First-principles data

Task: estimate the ωB97M-V//r2SCAN+rVV10 with a CCSD(T) cluster correction result for the reaction SiH2CH3* → SiH* + CH4(g) (elimination from an adsorbed fragment; the group's CH3 leaves with one of its own H atoms) at the two atoms of one dimer (Si-SiH2CH3 and Si-H) on Si(001)-(2×1):H surface, apart from the reacting sites (surface supercell of 2.36 nm²) (remark: not checked against measurements).
Answer: reaction barrier 2.89 eV and reverse activation energy from the adsorbed products 1.15 eV

Q: What does ωB97M-V//r2SCAN+rVV10 give for the reaction N-H* + RuCp2 → N-Ru(C5H5)* + CpH (RuCp2 = bis(cyclopentadienyl)ruthenium) on amorphous Si3N4 with surface densities of 4.3 NH2 and 4.3 NH per nm² (supercell area of 1.16 nm²) (remark: r2SCAN+rVV10 missed its lab check on barriers; its edge-sharing tetrahedra may be unusually reactive; one patch of a glass that a learned potential made; the slab has a lower form)?
A: The activation barrier from the adsorbed state is 3.02 eV and the ΔE‡ relative to the separated reactants is 2.13 eV.